DFT results

With hybrid DFT (HSE06), we obtain for CdCo3O4 (P-4m2) (remark: not the ground state) an elastic tensor component C44 of 51.36 GPa, a maximum local spin moment of 2.614 μB, a Hill-averaged Poisson ratio of 0.392, an isotropic aggregate V_P of 5.584 km/s, a transverse acoustic velocity v_T in polycrystalline form of 2.353 km/s and a Θ_D (elastic) of 336.9 K.
Calculations on scheelite scandium orthovanadate with PET-OMAD-S (machine-learned potential) yield an elastic tensor component C44 of 47.14 GPa, a Hill-averaged Poisson ratio of 0.372, an isotropic aggregate V_P of 7.316 km/s, a transverse acoustic velocity v_T in polycrystalline form of 3.299 km/s and a Θ_D (elastic) of 509.4 K.
With DFT (PBEsol), we obtain for In2SnS (I-42d, #122) an elastic tensor component C44 of 22.90 GPa, a Hill-averaged Poisson ratio of 0.332, an isotropic aggregate V_P of 3.513 km/s, a transverse acoustic velocity v_T in polycrystalline form of 1.763 km/s and a Θ_D (elastic) of 188.4 K.
With PET-MAD-S 1.6 (machine-learned potential), we obtain for AgNa2BiBr6 (R3) an elastic tensor component C44 of 7.41 GPa, a Hill-averaged Poisson ratio of 0.367, an isotropic aggregate V_P of 2.640 km/s, a transverse acoustic velocity v_T in polycrystalline form of 1.211 km/s and a Θ_D (elastic) of 129.8 K.
Calculations on Ru3AgNi2 (P3m1) with PET-OMat-S (machine-learned potential) yield an elastic tensor component C44 of 62.42 GPa, a Hill-averaged Poisson ratio of 0.305, an isotropic aggregate V_P of 5.457 km/s, a transverse acoustic velocity v_T in polycrystalline form of 2.888 km/s and a Θ_D (elastic) of 402.9 K.
Calculations on TiZr2Zn3 (P4/mmm, #123) with PET-OMat-S (machine-learned potential) yield an elastic tensor component C44 of 73.95 GPa, a Hill-averaged Poisson ratio of 0.322, an isotropic aggregate V_P of 4.937 km/s, a transverse acoustic velocity v_T in polycrystalline form of 2.529 km/s and a Θ_D (elastic) of 324.3 K.
With PET-OMat-S (machine-learned potential), we obtain for PtCuGa4 (P4/mmm, #123) an elastic tensor component C44 of 27.79 GPa, a Hill-averaged Poisson ratio of 0.370, an isotropic aggregate V_P of 3.679 km/s, a transverse acoustic velocity v_T in polycrystalline form of 1.671 km/s and a Θ_D (elastic) of 216.3 K.
Calculations on NaLiZnTe2 (P3m1, #156) with SevenNet-l3i5 (machine-learned potential) yield an elastic tensor component C44 of 6.35 GPa, a Hill-averaged Poisson ratio of 0.319, an isotropic aggregate V_P of 2.979 km/s, a transverse acoustic velocity v_T in polycrystalline form of 1.536 km/s and a Θ_D (elastic) of 170.5 K.
Calculations on YSc2InN (P4/mmm, #123) with PET-MAD-S 1.6 (machine-learned potential) yield an elastic tensor component C44 of 64.46 GPa, a Hill-averaged Poisson ratio of 0.193, an isotropic aggregate V_P of 5.760 km/s, a transverse acoustic velocity v_T in polycrystalline form of 3.552 km/s and a Θ_D (elastic) of 434.2 K.
With BEEF-vdW, we obtain for TiTaW2 (F-43m, #216) an elastic tensor component C44 of 81.14 GPa, a Hill-averaged Poisson ratio of 0.341, an isotropic aggregate V_P of 4.684 km/s, a transverse acoustic velocity v_T in polycrystalline form of 2.299 km/s and a Θ_D (elastic) of 301.2 K.
With PET-OMAD-S (machine-learned potential), we obtain for In3Ga2As4Sb (R3m) an elastic tensor component C44 of 0.80 GPa, a Hill-averaged Poisson ratio of 0.420, a theoretical Vickers hardness (H_v, empirical model) of 1.327 GPa, an isotropic aggregate V_P of 3.389 km/s, a transverse acoustic velocity v_T in polycrystalline form of 1.261 km/s and a Θ_D (elastic) of 141.7 K.
With DFT (PBEsol), we obtain for CdHgZn2Se4 (P3m1) an elastic tensor component C44 of 15.65 GPa, a Hill-averaged Poisson ratio of 0.349, an isotropic aggregate V_P of 3.612 km/s, a transverse acoustic velocity v_T in polycrystalline form of 1.738 km/s and a Θ_D (elastic) of 198.1 K.
Calculations on Zn2SbBr (I-42d) with PET-MAD-S 1.6 (machine-learned potential) yield an elastic tensor component C44 of 17.91 GPa and a Hill-averaged Poisson ratio of 0.297.
With PET-OMAD-S (machine-learned potential), we obtain for NaTlAu2Te2 (P-3m1, #164) an elastic tensor component C44 of 9.60 GPa, a Hill-averaged Poisson ratio of 0.326, an isotropic aggregate V_P of 2.510 km/s, a transverse acoustic velocity v_T in polycrystalline form of 1.274 km/s and a Θ_D (elastic) of 141.1 K.
With PET-OMAD-S (machine-learned potential), we obtain for CuZnIn2 (P63/mmc) an elastic tensor component C44 of 1.57 GPa and a Hill-averaged Poisson ratio of 0.442.
Calculations on Ba2ZnAu (P3m1, #156) with MACE-MPA-0 (machine-learned potential) yield an elastic tensor component C44 of 5.19 GPa, a Hill-averaged Poisson ratio of 0.301, an isotropic aggregate V_P of 2.061 km/s, a transverse acoustic velocity v_T in polycrystalline form of 1.100 km/s and a Θ_D (elastic) of 105.3 K.
Calculations on ZrPd3Si2 (P6/mmm, #191) with PET-OMat-S (machine-learned potential) yield an elastic tensor component C44 of 48.10 GPa, a Hill-averaged Poisson ratio of 0.391, an isotropic aggregate V_P of 5.005 km/s, a transverse acoustic velocity v_T in polycrystalline form of 2.121 km/s and a Θ_D (elastic) of 281.5 K.
Calculations on SrLa2PbO6 (R-3, #148) with SevenNet-l3i5 (machine-learned potential) yield an elastic tensor component C44 of 27.80 GPa, a Hill-averaged Poisson ratio of 0.276, an isotropic aggregate V_P of 4.338 km/s, a transverse acoustic velocity v_T in polycrystalline form of 2.412 km/s and a Θ_D (elastic) of 310.0 K.
With PET-OMat-S (machine-learned potential), we obtain for HfV3Al2C2 (P3m1) an elastic tensor component C44 of 120.1 GPa, a Hill-averaged Poisson ratio of 0.210, an isotropic aggregate V_P of 6.649 km/s, a transverse acoustic velocity v_T in polycrystalline form of 4.027 km/s and a Θ_D (elastic) of 560.5 K.
With BEEF-vdW, we obtain for L12 TiNi3 (Pm-3m) an elastic tensor component C44 of 112.9 GPa, a Hill-averaged Poisson ratio of 0.286, an isotropic aggregate V_P of 6.244 km/s, a transverse acoustic velocity v_T in polycrystalline form of 3.421 km/s and a Θ_D (elastic) of 497.5 K.
Calculations on Ge5SiN8 (F-43m) with DFT (PBEsol) yield an elastic tensor component C44 of 235.9 GPa, a Hill-averaged Poisson ratio of 0.207, a theoretical Vickers hardness (H_v, empirical model) of 27.25 GPa, an isotropic aggregate V_P of 8.893 km/s, a transverse acoustic velocity v_T in polycrystalline form of 5.407 km/s and a Θ_D (elastic) of 834.7 K.
With PET-OMat-S (machine-learned potential), we obtain for Hf2RuNi (P4/mmm, #123) an elastic tensor component C44 of 58.58 GPa, a Hill-averaged Poisson ratio of 0.344, an isotropic aggregate V_P of 4.341 km/s, a transverse acoustic velocity v_T in polycrystalline form of 2.115 km/s and a Θ_D (elastic) of 277.6 K.
With DFT (PBEsol), we obtain for CuScO2 (copper scandium oxide) (C2/m, #12) an elastic tensor component C44 of 18.78 GPa, a max. Γ phonon freq. (computed cell) of 693.2 cm-1, a Hill-averaged Poisson ratio of 0.359, an isotropic aggregate V_P of 6.738 km/s, a transverse acoustic velocity v_T in polycrystalline form of 3.159 km/s and a Θ_D (elastic) of 454.9 K.
Calculations on K2TlAsBr6 (R3, #146) with SevenNet-l3i5 (machine-learned potential) yield an elastic tensor component C44 of 5.65 GPa, a Hill-averaged Poisson ratio of 0.302, an isotropic aggregate V_P of 2.152 km/s, a transverse acoustic velocity v_T in polycrystalline form of 1.146 km/s and a Θ_D (elastic) of 112.5 K.
With PET-OMat-S (machine-learned potential), we obtain for CoNi3 (R-3m, #166) an elastic tensor component C44 of 82.06 GPa, a Hill-averaged Poisson ratio of 0.289, an isotropic aggregate V_P of 6.009 km/s, a transverse acoustic velocity v_T in polycrystalline form of 3.275 km/s and a Θ_D (elastic) of 492.4 K.
Calculations on Mg4AuTl (I422, #97) with PET-OMat-S (machine-learned potential) yield an elastic tensor component C44 of 9.65 GPa, a Hill-averaged Poisson ratio of 0.384, an isotropic aggregate V_P of 3.136 km/s, a transverse acoustic velocity v_T in polycrystalline form of 1.363 km/s and a Θ_D (elastic) of 162.1 K.
Calculations on NbV5Sn2 (P-4m2, #115) with PET-OMat-S (machine-learned potential) yield an elastic tensor component C44 of 24.38 GPa, a Hill-averaged Poisson ratio of 0.374, an isotropic aggregate V_P of 5.057 km/s, a transverse acoustic velocity v_T in polycrystalline form of 2.268 km/s and a Θ_D (elastic) of 302.4 K.
With HISS, we obtain for CoMgSb (F-43m) an elastic tensor component C44 of 45.10 GPa, a Hill-averaged Poisson ratio of 0.296, an isotropic aggregate V_P of 5.100 km/s, a transverse acoustic velocity v_T in polycrystalline form of 2.745 km/s and a Θ_D (elastic) of 351.2 K.
With MACE-MPA-0 (machine-learned potential), we obtain for HfCo2B2 (I4/mmm) an elastic tensor component C44 of 179.9 GPa, a Hill-averaged Poisson ratio of 0.243, an isotropic aggregate V_P of 6.634 km/s, a transverse acoustic velocity v_T in polycrystalline form of 3.865 km/s and a Θ_D (elastic) of 592.2 K.
Calculations on WPt3Cu2 (P4/mmm, #123) with PET-OMAD-S (machine-learned potential) yield an elastic tensor component C44 of 115.7 GPa, a Hill-averaged Poisson ratio of 0.325, an isotropic aggregate V_P of 4.339 km/s, a transverse acoustic velocity v_T in polycrystalline form of 2.208 km/s and a Θ_D (elastic) of 306.6 K.
Calculations on Ru2NiGa (P4/mmm, #123) with PET-OMat-S (machine-learned potential) yield an elastic tensor component C44 of 154.7 GPa, a Hill-averaged Poisson ratio of 0.314, an isotropic aggregate V_P of 5.772 km/s, a transverse acoustic velocity v_T in polycrystalline form of 3.004 km/s and a Θ_D (elastic) of 424.5 K.
With PET-MAD-S 1.6 (machine-learned potential), we obtain for Pt2CuAl (I4/mmm, #139) an elastic tensor component C44 of 90.79 GPa, a Hill-averaged Poisson ratio of 0.322, an isotropic aggregate V_P of 4.522 km/s, a transverse acoustic velocity v_T in polycrystalline form of 2.318 km/s and a Θ_D (elastic) of 322.1 K.